First-principles data

monoclinic InGaAlAs3 [Pm] by DFT (r2SCAN) => ΔHf -0.47 eV per atom
orthorhombic KMg3ZnAsO3 [Amm2] by WC (remark: doubtful) => direction-averaged hole mass mh (harmonic mean) 0.753 m_0
hexagonal TaWS2Se2 [P-6m2], neutral W vacancy (V_W), 24-atom cell by PBE+D3(BJ) => DOS within ~0.4 eV of EF 0.697 states/eV per atom
B2 potassium chloride by DFT (PBEsol) => calculated E_gap 4.64 eV; vs measured: KCl (rock-salt, Fm-3m): band gap = 8.5 eV (approximate)
γ-InSe [R3m], sheet, 3 layers by DFT (PBE) => ionization potential 5.48 eV
orthorhombic PtPdGeSi(100) [Pmn21], 5.3 Å film by PW91 => calculated E_gap 0.00 eV
Cu2GaInO4 [P-3m1], Zn substituting for In, 1 in 4 by DFT (PBEsol) => calculated width of the largest electronic gap close to EF 0.790 eV, calculated HOMO-LUMO energy gap ΔEHL 0.000 eV
Cu2O [Pn-3m], neutral O interstitial, 24-atom cell by revPBE+D3(BJ) (remark: doubtful: the moment doesn't fit the electron count, so bands are partly filled on this k-mesh) => net spin magnetic moment per cell 1.893 μB, largest on-site spin moment 0.422 μB
monoclinic Y4Hf2TiSnO14 [C2/m] by DFT (LDA) (remark: doubtful: it includes the strain energy of another functional's geometry) => ΔHf -3.68 eV per atom
rock-salt CsCl [Fm-3m], Te substituting for Cl, 1 in 16 by DFT (PBE) => a-axis lattice constant 7.137 Å, avg. dopant–NN distance (6 neighbors) 3.742 Å, relative change in volume per atom 2.610 %
hcp Zn [P63/mmc] by DFT (PBEsol) => a-axis lattice constant 2.607 Å, calculated density 7.644 g/cm³, average nearest-neighbor distance 2.607 Å, mean separation ⟨d⟩ between zinc and its 12 closest neighbors 2.725 Å; vs measured: a = 2.66, c = 4.94 Å (hcp, 298 K), density = 7.12 g/cm³ (hcp, 293 K)
TiSi [Cmmm], (010) surface, 4.1 Å film by WC (remark: doubtful: it includes the strain energy of another functional's geometry) => surface energy 1.24 J/m2